{"formula": "Te2ICl", "sg": "C2/m", "xc": "derived from a calculation of effective masses (r2SCAN on HSE06+D3's structure, without spin-orbit coupling)", "contrast between the preferred directions of electrons and holes with the r2SCAN functional": 21.2}